First-principles data

We ran r²SCAN-D4//ωB97X-D3(BJ) on the gas-phase dissociative ionization e⁻ + Nb(NtBu)Br3 → Nb(NtBu)Br2⁺ + Br + 2 e⁻ (remark: not checked against measurements) and found that its thermochemical threshold at 0 K is 11.42 eV.